DFT results

At the scalar-relativistic r2SCAN level, a pair of neutral B and Ti atoms in vacuum (interaction energy as a fraction of the bare internuclear repulsion, lowest state identified) (remark: not checked against measurements; r2SCAN's free Ti atom has a configuration that isn't the lowest in CCSD(T)) shows a screening function χ at an internuclear separation of 0.6 Å of 0.0653, a screening function χ at an internuclear separation of 0.7 Å of 0.0439, a screening function χ at an internuclear separation of 0.8 Å of 0.0284, a screening function χ at an internuclear separation of 0.9 Å of 0.0182, a screening function χ at an internuclear separation of 1 Å of 0.0115 and a screening function χ at an internuclear separation of 1.1 Å of 0.00708.
According to scalar-relativistic r2SCAN, an isolated pair of neutral Y and Cd atoms (lowest electronic state found, the interaction energy over the bare nuclei's repulsion) (remark: not checked against measurements) has a screening function χ at an internuclear separation of 0.7 Å of 0.0244, a screening function χ at an internuclear separation of 0.8 Å of 0.0167, a screening function χ at an internuclear separation of 0.9 Å of 0.0114, a screening function χ at an internuclear separation of 1 Å of 0.00794, a screening function χ at an internuclear separation of 1.1 Å of 0.00566 and a screening function χ at an internuclear separation of 1.2 Å of 0.00410.
According to scalar-relativistic r2SCAN, a pair of neutral O and Ar atoms in vacuum (interaction energy as a fraction of the bare internuclear repulsion, lowest state identified) (remark: not checked against measurements) has a screening function χ at an internuclear separation of 0.8 Å of 0.0284, a screening function χ at an internuclear separation of 0.9 Å of 0.0179, a screening function χ at an internuclear separation of 1 Å of 0.0112, a screening function χ at an internuclear separation of 1.1 Å of 0.00701, a screening function χ at an internuclear separation of 1.2 Å of 0.00444 and a screening function χ at an internuclear separation of 1.3 Å of 0.00291.
At the scalar-relativistic r2SCAN level, a pair of neutral La and Pt atoms in vacuum (interaction energy as a fraction of the bare internuclear repulsion, lowest state identified) (remark: not checked against measurements; r2SCAN's free La atom has a configuration that isn't the lowest in ωB97M-V; lacks spin-orbit coupling, which matters here) shows a screening function χ at an internuclear separation of 2 Å of -0.000143 and a screening function χ at an internuclear separation of 2.2 Å of -0.000211.
At the scalar-relativistic r2SCAN level, an isolated pair of neutral Tc and Lu atoms (lowest electronic state found, the interaction energy over the bare nuclei's repulsion) (remark: not checked against measurements) shows a screening function χ at an internuclear separation of 0.35 Å of 0.0813, a screening function χ at an internuclear separation of 0.4 Å of 0.0635, a screening function χ at an internuclear separation of 0.45 Å of 0.0500, a screening function χ at an internuclear separation of 0.5 Å of 0.0390, a screening function χ at an internuclear separation of 0.6 Å of 0.0244 and a screening function χ at an internuclear separation of 0.7 Å of 0.0161.
At the scalar-relativistic r2SCAN level, a pair of neutral S and Co atoms in vacuum (interaction energy as a fraction of the bare internuclear repulsion, lowest state identified) (remark: not checked against measurements; r2SCAN's free Co atom has a configuration that isn't the lowest in CCSD(T)) shows a screening function χ at an internuclear separation of 1.4 Å of 0.00108, a screening function χ at an internuclear separation of 1.5 Å of 0.000222, a screening function χ at an internuclear separation of 1.6 Å of -0.000390 and a screening function χ at an internuclear separation of 1.8 Å of -0.00107.
According to scalar-relativistic r2SCAN, a pair of neutral Ca and Zr atoms in vacuum (interaction energy as a fraction of the bare internuclear repulsion, lowest state identified) (remark: not checked against measurements) has a screening function χ at an internuclear separation of 0.6 Å of 0.0432, a screening function χ at an internuclear separation of 0.7 Å of 0.0310, a screening function χ at an internuclear separation of 0.8 Å of 0.0222 and a screening function χ at an internuclear separation of 0.9 Å of 0.0157.
At the scalar-relativistic r2SCAN level, a pair of neutral He and Be atoms in vacuum (interaction energy as a fraction of the bare internuclear repulsion, lowest state identified) (remark: not checked against measurements) shows a screening function χ at an internuclear separation of 1.2 Å of 0.0272, a screening function χ at an internuclear separation of 1.3 Å of 0.0238, a screening function χ at an internuclear separation of 1.4 Å of 0.0212, a screening function χ at an internuclear separation of 1.5 Å of 0.0190, a screening function χ at an internuclear separation of 1.6 Å of 0.0170 and a screening function χ at an internuclear separation of 1.8 Å of 0.0131.
At the scalar-relativistic r2SCAN level, an isolated pair of neutral Nb and Os atoms (lowest electronic state found, the interaction energy over the bare nuclei's repulsion) (remark: not checked against measurements) shows a screening function χ at an internuclear separation of 0.8 Å of 0.0113, a screening function χ at an internuclear separation of 0.9 Å of 0.00753 and a screening function χ at an internuclear separation of 1 Å of 0.00496.
According to scalar-relativistic r2SCAN, an isolated pair of neutral K and Ag atoms (lowest electronic state found, the interaction energy over the bare nuclei's repulsion) (remark: not checked against measurements) has a screening function χ at an internuclear separation of 0.6 Å of 0.0432, a screening function χ at an internuclear separation of 0.7 Å of 0.0296, a screening function χ at an internuclear separation of 0.8 Å of 0.0199, a screening function χ at an internuclear separation of 0.9 Å of 0.0137, a screening function χ at an internuclear separation of 1 Å of 0.00969 and a screening function χ at an internuclear separation of 1.1 Å of 0.00697.
At the scalar-relativistic r2SCAN level, a pair of neutral Zr and Te atoms in vacuum (interaction energy as a fraction of the bare internuclear repulsion, lowest state identified) (remark: not checked against measurements) shows a screening function χ at an internuclear separation of 0.8 Å of 0.0163, a screening function χ at an internuclear separation of 0.9 Å of 0.0115 and a screening function χ at an internuclear separation of 1 Å of 0.00841.
According to scalar-relativistic r2SCAN, a pair of neutral Mg and Cr atoms in vacuum (interaction energy as a fraction of the bare internuclear repulsion, lowest state identified) (remark: not checked against measurements) has a screening function χ at an internuclear separation of 0.15 Å of 0.362, a screening function χ at an internuclear separation of 0.2 Å of 0.275, a screening function χ at an internuclear separation of 0.25 Å of 0.216, a screening function χ at an internuclear separation of 0.3 Å of 0.177, a screening function χ at an internuclear separation of 0.35 Å of 0.142 and a screening function χ at an internuclear separation of 0.4 Å of 0.113.